Calculated properties

r2SCAN+rVV10 with HSE06 band edges gives a Hf(10-11) contact to Ca3WO6(10-1) (remark: this method failed a lab check: a barrier's change between two metals on one substrate) an electron barrier of 0.16 eV and a hole barrier of 4.46 eV.
r2SCAN+rVV10 with HSE06 band edges gives Fm-3m Pt(110) on P-3m1 La2O3(01-11) (remark: this method failed a lab check: a barrier's change between two metals on one substrate) an electron barrier of 2.82 eV and a hole barrier of 2.45 eV.
r2SCAN with HSE06 band edges gives a Pt3Sn/Si(100) Schottky junction (remark: this method failed its lab check) an electron barrier of 0.66 eV and a hole barrier of 0.46 eV.
r2SCAN with HSE06 band edges predicts that Ta3B4 on Ge(001) (remark: this method failed its lab check) has an electron barrier of 0.62 eV and a hole barrier of 0.03 eV.
r2SCAN+rVV10 with HSE06 band edges predicts that P63/mmc Pr(0001) on P-3m1 La2O3(0001) (remark: this method failed a lab check: a barrier's change between two metals on one substrate; 4f levels left out) has an electron barrier of 0.93 eV and a hole barrier of 4.35 eV.
r2SCAN with HSE06 band edges gives Ba on AlP(110) (remark: this method failed a lab check: a barrier's change between two contacts on one III–V crystal; this method failed a lab check: a barrier's change between two nitrides or other such compounds on Si or Ge) an electron barrier of 0.43 eV and a hole barrier of 1.83 eV.
r2SCAN+rVV10 with HSE06 band edges gives Cmcm ZrSi2(021) on Fm-3m Mg2Sn(111) (remark: this method failed a lab check: a barrier's change between two metals on one substrate) an electron barrier of -0.02 eV and a hole barrier of 0.06 eV.
r2SCAN+rVV10 with HSE06 band edges gives a Cr2AlC(0001) contact to Ca3SnO(110) (remark: this method failed a lab check: a barrier's change between two metals on one substrate) an electron barrier of 0.54 eV and a hole barrier of -0.30 eV.
r2SCAN+rVV10 with HSE06 band edges predicts that a TiW(100) [bcc (100)] contact to Ba2HfS4(001) (remark: this method failed a lab check: a barrier's change between two metals on one substrate) has an electron barrier of -0.82 eV and a hole barrier of 2.44 eV.
r2SCAN with HSE06 band edges predicts that a LaSi2/O-terminated diamond(110) Schottky junction (remark: this method failed its lab check) has an electron barrier of 3.05 eV and a hole barrier of 2.25 eV.
r2SCAN+rVV10 with HSE06 band edges predicts that P63/mmc Cr2AlC(0001) on R-3 La4Ti3O12(0001) (remark: this method failed a lab check: a barrier's change between two metals on one substrate) has an electron barrier of 0.56 eV and a hole barrier of 3.93 eV.
r2SCAN with HSE06 band edges gives Y3Si5 on Si(111), with segregated Te (remark: this method failed its lab check) an electron barrier of 0.15 eV and a hole barrier of 0.97 eV.
r2SCAN predicts that interfacial P impurity on an silicon lattice site, TiC(111) on 4H-SiC(0001) (sheet concentration of 3.05×10¹⁴ atoms/cm²) (remark: the cell has a built-in field; a lone dopant may differ; an idealized interface; this method failed its lab check on Si and Ge) has an electron barrier of 0.72 eV and a hole barrier of 1.88 eV.
r2SCAN+rVV10 with HSE06 band edges gives a ZrAl3(001) contact to CaSe(100) (remark: this method failed a lab check: a barrier's change between two metals on one substrate) an electron barrier of 0.94 eV and a hole barrier of 1.90 eV.
r2SCAN with HSE06 band edges predicts that Co2Si on Si(111), with segregated Y (remark: this method failed its lab check) has an electron barrier of 0.09 eV and a hole barrier of 1.03 eV.
r2SCAN+rVV10 with HSE06 band edges predicts that Im-3m Cr(111) on P63mc CdS(0001)A (remark: this method failed a lab check: a barrier's change between two metals on one substrate) has an electron barrier of -0.24 eV and a hole barrier of 2.43 eV.